Computed values

With GGA-PBEsol, we obtain for Y4Zr3O12 (R-3) an energy of formation of -3.57 eV per atom. Calculations on a neutral Sn vacancy (VSn) in Sn2Rh3Y (P6mm) (36-atom cell, μi = μi(pure element)) with HSE (remark: doubtful: it includes the strain energy of another functional's geometry) yield a defect formation energy of 3.92 eV. With rVV10, we obtain for a Sb dopant on a Te site (SbTe) (9-fold site) in SnWS2Te2 (Cm) (substituted fraction x = 1/12) (remark: doubtful) a substitution energy of 0.25 eV. With EV93, we obtain for a neutral Cu antisite on the Al site (CuAl) (next to 6 Al and 6 Cu) in Al2Cu2Ni (R3m) (calculated in a cell of 35 atoms) a density of states within about 0.4 eV of the Fermi level of 0.483 states/eV per atom. With GGA-PBEsol, we obtain for Au substituting for Fe in Cu3FeS4 (I-42m) (1 in 4) a lattice constant a of 5.158 Å, a lattice constant c of 10.24 Å, a mean distance from the doped site to its 4 nearest neighbours of 2.371 Å and a change in volume per atom of 1.640 %. Calculations on a neutral Ta vacancy in GaTaO4 (Pnc2) (24-atom cell, from the pure elements) with MACE-MPA-0 (machine-learned potential) yield a defect formation energy of 16.74 eV. With OFR2, we obtain for Sc substituting for Ti in Ti3AlC (Pm-3m) (1 in 24) (remark: doubtful: it includes the strain energy of another functional's geometry) a substitution energy of 0.23 eV. With HSE, we obtain for the (11-20) facet of ordered In0.75Al0.25P (R-3m) (9.5 Å slab) a density of states within about 0.2 eV of the Fermi level of 0.162 states/eV per atom. With AM05, we obtain for La3MgO (Pm-3m) a density of states within about 0.4 eV of the Fermi level of 0.891 states/eV per atom. With rMS-RPBEl, we obtain for SnPbSSe (R-3m) (remark: doubtful: it includes the strain energy of another functional's geometry) an energy of formation of -0.36 eV per atom. With GGA-PBEsol, we obtain for a neutral S vacancy (VS) (next to 5 Sn and 1 Sr) in SnSrS2 (Pmn21) (32-atom cell, μi = μi(pure element)) a defect formation energy of 2.47 eV. Calculations on RbMgAgTe2 (I-4m2) with HISS+SOC (remark: doubtful) yield a hole mass (harmonic mean over directions) of 0.796 m_e. Calculations on Te substituting for Se (next to 1 Hf and 2 Ta) in TiHf2TaSe8 (C2/m) (1 in 24) with r2SCAN+D3(BJ) yield a density of states within about 0.4 eV of the Fermi level of 0.351 states/eV per atom. With GGA-PBEsol, we obtain for the (11-20) facet of NbYN2 (P63/mmc) (6.3 Å slab) a density of states within about 0.2 eV of the Fermi level of 0.518 states/eV per atom. With HSE06+D3(BJ), we obtain for Hf2TeS3Cl4 (Cm) a calculated band gap of 2.25 eV. With r²SCAN, we obtain for a Fe dopant on a Ni site (FeNi) (16-fold site) in AuBe5-type Ni5U (substituted fraction x = 1/20) (remark: doubtful: the moment doesn't fit the electron count, so bands are partly filled on this k-mesh) a net spin moment of the cell of 2.148 μB and a largest spin moment on one atom of 3.130 μB.